Compound & Space group & Case & Method & Remark & Result \\
\hline
orthorhombic W2MoSi6(110) slab & Fmmm, no. 69 & 5.9 Å film & PBEsol & - & average distance from each atom to its closest neighbor 2.423 angstrom; separation of the film's two opposite outermost atomic planes 5.396 angstrom; minimum distance between any two atoms 2.327 angstrom \\
trigonal BeZnSeTe & P3m1, no. 156 & lithium substitutional on beryllium (Li_Be), 1 in 9 & HSEsol & - & computed widest gap in the density of states around E_F 1.739 eV; computed HOMO-LUMO gap 0.000 eV; total magnetic moment per cell 1 μ_B; largest local magnetic moment (spin contribution) 0.090 μ_B \\
zinc blende manganese mononitride & - & oxygen substitutional on nitrogen (O_N), 1 in 16 & PBEsol & - & substitutional energy -0.78 eV \\
orthorhombic CaBi2 & Cmcm, no. 63 & - & PBEsol & - & heat of formation -0.59 eV/atom \\
SrAl2Si2 & P-3m1 & (10-11) surface, 13.1 Å film & PBE & doubtful & average DOS within approximately ±0.2 eV of the Fermi level 0.076 states/eV per atom \\
Ga2AsSb & - & slab cut parallel to the (11-20) plane, about 8 Å thick ({110} on the underlying cubic axes), with N for the outermost As & PBEsol & - & E_vac − E_VBM 4.64 eV \\
ScAlN2 & P4/mmm & (110) surface, 10.7 Å film & LDA & - & electron affinity χ 2.74 eV \\
MgHg3ZnTe5 & Imm2 & neutral Hg vacancy (site 1 of 3), 30-atom cell, from the pure elements & PET-OMat-S+D3(BJ) (machine-learned potential) & - & energy of formation 1.56 eV \\